Simulation summary

Crystal	Space group	System	Theory	Remark	Result	expt.
ZnSiO3	Pbca	-	r²SCAN shifted to the HSE06 gap	-	photon energy at which the direct absorption coefficient reaches 1 μm⁻¹ 6.14 eV; computed absorption onset relative to the band gap 0.61 eV; photon energy at which the direct absorption coefficient reaches 10 μm⁻¹ 7.18 eV; direct absorption coefficient at 589 nm 0.00 per μm; ideal PCE at 0.5 μm absorber thickness (direct transitions only) 0.0 %	-
monoclinic Al$_{2}$TiCl$_{8}$	C2/c	-	r²SCAN+U+rVV10	-	Al 3p orbital occupancy per atom 1.4; Ti 3d orbital occupancy per atom 2.6; centre of gravity of the occupied Ti 3d states with respect to the top of the valence band -1.17 eV; Cl 3p orbital occupancy per atom 5.4; centre of gravity of the occupied Cl 3p states with respect to the top of the valence band -4.01 eV	-
Ba2RhIrIn4	Amm2	193Ir Mössbauer spectrum	r2SCAN meta-GGA	-	isomer shift (IS) at the Ir site relative to Ir metal 0.22 mm/s	-
YbCd2	P63/mmc	-	r2SCAN meta-GGA	metallic, and in good metals electrons carry most of the heat	Pugh ratio (K/G) 1.76; longitudinal elastic wave velocity (v$_{l}$) 3.17 km/s; transverse wave speed c$_{T}$ 1.80 km/s; average elastic wave velocity v$_{m}$ 2.00 km/s; T$_{Debye}$ 206 K; κ$_{min}$ 0.45 W/m-K	-
tetragonal LaAlSi	I4$_{1}$md	-	r2SCAN meta-GGA	-	imaginary part of the dielectric constant due to interband transitions at 0.5 eV 82; imaginary part of the dielectric constant due to interband transitions at 0.75 eV 45; imaginary part of the dielectric constant due to interband transitions at 1 eV 30; imaginary part of the dielectric constant due to interband transitions at 1.25 eV 29; imaginary part of the dielectric constant due to interband transitions at 1.5 eV 24; imaginary part of the dielectric constant due to interband transitions at 2 eV 14	-
orthorhombic RbGdBeS$_{3}$	Cmcm	-	r²SCAN+rVV10 shifted to the HSE06 gap	-	refractive index n (λ → ∞) 2.13; high-frequency dielectric constant 4.55; 589 nm refractive index 2.22; birefringence Δn at long wavelengths 0.116; 589 nm birefringence 0.139; Abbe number V$_{d}$ 18	-
monoclinic Pd$_{5}$AuH$_{4}$	C2/m	-	r2SCAN meta-GGA	-	formation enthalpy -0.10 eV per atom	-
monoclinic MnO(PO$_{4}$)	C2/c	-	r²SCAN+U	-	Pugh ratio (K/G) 1.56; longitudinal elastic wave velocity (v$_{l}$) 6.71 km/s; transverse wave speed c$_{T}$ 3.94 km/s; average elastic wave velocity v$_{m}$ 4.37 km/s; T$_{Debye}$ 585 K; κ$_{min}$ 1.6 W/m-K	-
tetragonal ordered Hf$_{0.8}$Ti$_{0.2}$Zn	P4/mmm	-	r2SCAN meta-GGA	-	Ti-site V$_{zz}$ -0.70 ×10²¹ V/m²; Ti quadrupolar asymmetry parameter η$_{Q}$ 0.63; magnitude of e²qQ/h at the Ti site 4.21 MHz; frequency of the uppermost Ti NQR line 0.864 MHz	-
cubic MgNi$_{3}$N	Pm$\bar{3}$m	-	r2SCAN meta-GGA	-	average QTAIM atomic volume of Mg 5.3 Å3; average QTAIM atomic volume of Ni 13.5 Å3; average QTAIM atomic volume of N 8.0 Å3	-
Ba2LaCu6	P6/mmm	-	r2SCAN meta-GGA	-	atomic volume 23.1 Å³/atom	-
cubic La$_{3}$InC	Pm$\bar{3}$m	-	r2SCAN meta-GGA	-	Re ε$_{r}$ at 633 nm wavelength -0.40; imaginary part of the dielectric function at 633 nm 20	-
hexagonal CaPtGa	P6$_{3}$/mmc	-	r2SCAN meta-GGA	-	imaginary part of the dielectric constant due to interband transitions at 3 eV 6.2; imaginary part of the dielectric constant due to interband transitions at 5 eV 5.5	-
orthorhombic PdPtAuIn	Pmmm	-	r2SCAN meta-GGA	-	volume-normalised absorption cross-section of a small spherical particle in water over 400–700 nm 17 μm²/μm³; volume-normalised absorption cross-section of a small spherical particle in water over 700–1350 nm 3.3 μm²/μm³	-
tetragonal BaRh$_{2}$In$_{2}$	P4/nmm	-	r2SCAN meta-GGA	-	atomic volume 23.6 Å³/atom	-
cubic LaMn$_{3}$Cr$_{4}$O$_{12}$	Im$\bar{3}$	-	r²SCAN+U	-	La 5d orbital occupancy per atom 1.1; centre of gravity of the occupied La 5d states with respect to the top of the valence band -3.90 eV; La 4f orbital occupancy per atom 0.2; centre of gravity of the occupied La 4f states with respect to the top of the valence band -2.68 eV; Mn 3d orbital occupancy per atom 4.9; centre of gravity of the occupied Mn 3d states with respect to the top of the valence band -3.98 eV	-
olivine Mn$_{2}$GeS$_{4}$	-	-	r2SCAN meta-GGA	-	modulus of rigidity 29.8 GPa; Young's modulus of elasticity 76.6 GPa; Poisson ratio (ν) 0.29; density 3.64 g/cm3; bulk modulus (K) 58.9 GPa; universal elastic anisotropy index 0.29	density = 3.56 g/cm³ (orthorhombic, experimental)
tetragonal SrIr$_{2}$GeSi	P4/nmm	-	r2SCAN meta-GGA	-	average QTAIM atomic volume of Sr 16.3 Å3; average QTAIM atomic volume of Ir 23.5 Å3; average QTAIM atomic volume of Ge 15.1 Å3; average QTAIM atomic volume of Si 12.0 Å3	-
cubic Mg$_{3}$Si$_{6}$P$_{8}$	P4$_{3}$32	-	r2SCAN meta-GGA	-	Pugh ratio (K/G) 1.65; longitudinal elastic wave velocity (v$_{l}$) 6.72 km/s; transverse wave speed c$_{T}$ 3.89 km/s; average elastic wave velocity v$_{m}$ 4.32 km/s; T$_{Debye}$ 465 K; κ$_{min}$ 1.1 W/m-K	-
La6PdGa3	Pnnm	-	r2SCAN meta-GGA	-	La–Pd nearest-neighbor distance 2.77 Å; La–Ga nearest-neighbor distance 2.94 Å	-
Ca4NiSn8	Pmm2	-	r2SCAN meta-GGA	-	computed band gap 0.00 eV	-
Mg8PbBi6	R-3	-	r²SCAN+rVV10	-	formation enthalpy -0.28 eV per atom	-
monoclinic Y$_{2}$CuAl$_{2}$	C2/m	-	r2SCAN meta-GGA	-	formation enthalpy -0.45 eV per atom	-
cubic In$_{2}$Rh$_{2}$O$_{7}$	Fd$\bar{3}$m	-	HSE06 hybrid DFT	-	computed band gap 0.97 eV	-
CaTaGe3	P63/mmc	-	r2SCAN meta-GGA	-	formation enthalpy -0.39 eV per atom	-
VB3	R-3m	-	r2SCAN meta-GGA	-	mean atoms-in-molecules (AIM) charge on V 1.28 e; mean atoms-in-molecules (AIM) charge on B -0.43 e	-
monoclinic CuTa$_{2}$Se$_{6}$	C2/m	-	r²SCAN+rVV10	-	D(E$_{F}$) with spin-orbit interaction 0.46 per eV per atom	-
hexagonal Sc$_{2}$N	P6$_{3}$mc	-	r2SCAN meta-GGA	-	slope of ln(magnetic moment) vs. ln(volume) 2.01; bulk modulus (K) 102 GPa	-
tetragonal Hf$_{2}$TiIn	P4/mmm	-	r2SCAN meta-GGA	-	Re ε$_{r}$ at 633 nm wavelength -1.9; imaginary part of the dielectric function at 633 nm 24	-
monoclinic BaAg$_{2}$SiTe$_{2}$Se$_{2}$	C2	-	r²SCAN+rVV10	-	energy above hull (E$_{hull}$) 47 meV/atom; atomization energy per atom 3.73 eV per atom; density 5.76 g/cm3; formation enthalpy with spin-orbit coupling -0.747 eV per atom	-
monoclinic Co$_{2}$S$_{3}$ (cobalt(III) sulfide)	P2$_{1}$/m	-	HSE06 hybrid DFT	-	computed band gap 0.59 eV	-
tetragonal YHfNi	P4/nmm	-	r2SCAN meta-GGA	-	modulus of rigidity 36.0 GPa; Young's modulus of elasticity 95.5 GPa; Poisson ratio (ν) 0.32; density 8.40 g/cm3; bulk modulus (K) 91.0 GPa; universal elastic anisotropy index 0.13	-